Computed values

Formula, Space group, Theory, Mean atomic volume [Å³/atom]
Lu4C3, "I-43d, cubic", PBEsol, 15.2
BeHg2S3, Cmc21, optPBE-vdW, 22.1
TiPtAuCu, I-4m2, EAM (force field), 15.1
CsPbTlCl6, "P312, trigonal", HSE06, 38.5
InSbS2, Cm, vdW-DF2, 29.4
IrRhZnIn, "P-43m, cubic", BEEF-vdW, 15.7
Ba5Ca, "P-62m, hexagonal", r2SCAN, 61.4
ReGa3, "P42/mnm, tetragonal", SevenNet-l3i5 (machine-learned potential), 19.0
Cu2I4BrCl, "Pm, monoclinic", r2SCAN, 31.7
Zr4Mo3WSi4, "C2/m, monoclinic", r2SCAN, 17.2
Cu4Ge2Se5S, P1, HSE12s, 21.3
MnCoFe6Ni16, "Cmmm, orthorhombic", r2SCAN, 11.0
baria (BaO), "P42/mnm, tetragonal", AM05, 26.9
Nb3SiN, "Cmcm, orthorhombic", r2SCAN, 14.1
MoGeSi, "Fmm2, orthorhombic", r2SCAN, 14.2
ZrTaW2C4, "P21/m, monoclinic", PBEsol, 11.0